Q: What does HSE06 give for Hg vacancy in HgZnSe2 (I-42d) (remark: further charges may be stable)?
A: The trap level Et − Ev (+2/0) is 0.28 eV, the trap depth Ec − Et (+2/0) is 0.72 eV, the trap level Et − Ev (0/−2) is 0.47 eV and the trap depth Ec − Et (0/−2) is 0.53 eV.